Computed values

| crystal | system | method | remark | common logarithm of the net per-site reaction rate in s⁻¹ at 150 °C, competition from other reactions ignored | common logarithm of the net per-site reaction rate in s⁻¹ at 250 °C, competition from other reactions ignored | common logarithm of the net per-site reaction rate in s⁻¹ at 350 °C, competition from other reactions ignored |
|---|---|---|---|---|---|---|
| bare Ru(0001) | reaction Ru(C6H6)(chd) → Ru(chd)* + C6H6* (Ru(C6H6)(chd) = (benzene)(1,3-cyclohexadiene)ruthenium) at a full inhibitor layer of acetic acid (bound by AcOH → C2H3O2* + ½ H2; 7.6 per nm²), less one molecule per cell,, 1.57 nm² cell, gas at 10 Pa | transition-state theory on optB88-vdW//r2SCAN+rVV10 | not checked against measurements; a structure isn't fully relaxed; a surface atom is drawn up, over an unknown barrier; from a constrained structure, not a true saddle; its electronic state is in doubt; the final products' energy is unknown; with estimated vibrations | -73.1 | -59.6 | -50.3 |
| amorphous SiO2 with 4.1 OH/nm² | reaction O-H* + Mo(cht)(CO)3 → O-Mo(CO)3(cht·H)* (Mo(cht)(CO)3 = tricarbonyl(cycloheptatriene)molybdenum) at a full inhibitor layer of butylphosphonic acid (bound by BuPO3H2 + OH* → PC4H10O3* + H2O; 3.4 per nm²), 1.45 nm² supercell, gas pressure 10 Pa | transition-state theory on ωB97M-V//r2SCAN+rVV10 | not checked against measurements; an unconfirmed saddle; one patch of a glass that a learned potential made; the product can fall back, so it assumes a further step that takes 1 s; the slab has a lower form; with estimated vibrations | -28.2 | -24.2 | -22.6 |